Computed values

| Compound | Space group | System | measured | Method | Remark | Result |
|---|---|---|---|---|---|---|
| trigonal Se | P3_121, trigonal | - | hole mass = 1.4 m_e (trigonal, density-of-states) | PBE+D3(BJ) | - | hole effective mass mh* harmonically averaged over directions 0.226 m0 |
| rhombohedral BaSnO3 (barium tin oxide) | R32, rhombohedral | - | BaSnO3 (Pm-3m): electron mass = 0.4 m_e (film, 298 K, from thermopower versus carrier density, La-doped, thermopower modulation) | GGA-PBE | - | average electron effective mass 0.34 m0 |
| cubic Cs2AgTiF6 (cesium silver titanium fluoride) | Fm-3m, cubic | - | - | GGA-PBE | - | average volume per atom 18.6 Å³/atom |
| In2AlN3 | Cmc21 | -2.4% biaxial strain in the (100) plane | - | GGA-PBE | - | maximum distance from In to its first-shell neighbors 2.178 Å; lattice strain Δd/d0 of the (100) planes 1.986 % |
| L12 Pt3Ni | - | - | - | GGA-PBEsol | - | mass density 19.10 g/cc; average nearest-neighbor distance 2.705 Å; lattice constant a 3.825 Å; mean distance between the nickel site and the 12 closest atoms 2.705 Å |
| Ba2TiNbO6 | Fm-3m | - | - | MACE-MPA-0 (machine-learned potential) | - | longitudinal wave velocity of the polycrystalline aggregate 6.656 km/s; transverse wave speed cT in a polycrystalline solid 3.767 km/s; elastic Debye temperature θD 520.1 K |
| orthorhombic HfZrO4 (hafnium zirconium oxide) | Cmmm, orthorhombic | under uniaxial strain of +3% in the [001] direction | - | GGA-PBE | without LO-TO splitting | highest-frequency Γ mode without LO–TO splitting 758 1/cm |
| Rb5Cl3Br2 | Immm | -0.5% biaxial strain in the (001) plane | - | GGA-PBEsol | - | average volume per atom 36.7 Å³/atom |
| orthorhombic Hf3ZrN4 (hafnium zirconium nitride) | Cmmm, orthorhombic | biaxially strained by +1.5% in the (001) plane | - | GGA-PBEsol | - | maximum distance from N to its first-shell neighbors 2.321 Å; lattice strain Δd/d0 of the (001) planes -1.041 % |
| hexagonal HfZrN2 (hafnium zirconium nitride) | P-6m2, hexagonal | biaxially strained by +3% in the (0001) plane | - | GGA-PBEsol | - | DOS near EF (about ±0.4 eV) 0.241 states/eV per atom |
| orthorhombic V2Ti2O7 (vanadium titanium oxide) | Ima2, orthorhombic | - | - | r²SCAN | - | magnetization M 0.36 μB/atom |
| tetragonal Ti2CN | P4/mmm, tetragonal | - | - | GGA-PBE | - | incompressibility 266 GPa |
| orthorhombic TaW intermetallic | Cmmm, orthorhombic | - | - | GGA-PBE | - | DOS near EF (about ±0.2 eV) 0.756 states/eV per atom; Fermi-surface average of vF 6.341 10⁵ m/s |
| NiBr2 | R-3m | +2.4% biaxial strain in the (0001) plane | - | vdW-DF-C09 | - | magnetization M 0.67 μB/atom |
| orthorhombic Ba5P4 (barium phosphide) | Pnma, orthorhombic | under uniaxial strain of +1.6% in the [001] direction | - | GGA-PBE | doubtful | average electron effective mass 1.47 m0 |
| Zr2S3Te | P3m1 | - | - | PBE+D3(BJ) | - | mass density 4.817 g/cc; average nearest-neighbor distance 2.626 Å; lattice constant a 3.594 Å; unit-cell edge length c 12.52 Å; mean distance between the zirconium site and the 6 closest atoms 2.661 Å |
| Bi2Te3 (bismuth telluride) | - | isolated sheet | - | GGA-PBEsol | - | ionization potential (IP) 5.39 eV |
| monoclinic ZrSSe | C2, monoclinic | - | - | PET-OMAD-S (machine-learned potential) | - | average volume per atom 23.7 Å³/atom |
| tetragonal MoGeSi | I4mm, tetragonal | - | - | r²SCAN | - | formation energy from the elements -0.25 eV atom⁻¹ |
| VWN2 | Imm2 | +2% biaxial strain in the (010) plane | - | GGA-PBEsol | - | lattice constant a 2.858 Å; b-axis lattice constant 5.423 Å; unit-cell edge length c 4.929 Å; mass density 11.42 g/cc; average nearest-neighbor distance 2.121 Å; shortest N nearest-neighbour distance 2.118 Å |
| fluorite-type PbF2 | - | biaxially strained by +3% in the (111) plane, cell otherwise fixed | unstrained PbF2 (CaF2 type, Fm-3m): band gap = 5.0 eV (approximate) | LDA | - | calculated band gap 4.14 eV |
| rhombohedral TiTaC2 (titanium tantalum carbide) | R-3m, rhombohedral | - | - | LDA | doubtful: it includes the strain energy of another functional's geometry | formation energy from the elements -0.91 eV atom⁻¹ |
| hexagonal TiC (titanium carbide) | P6_3/mmc, hexagonal | - | - | GGA-PBEsol | - | DOS near EF (about ±0.2 eV) 0.129 states/eV per atom |
| trigonal ScCu2GaO4 (scandium copper gallium oxide) | P-3m1, trigonal | under uniaxial strain of +0.8% in the [0001] direction | - | GW (G0W0 from PBE) | - | calculated direct band gap 2.799 eV |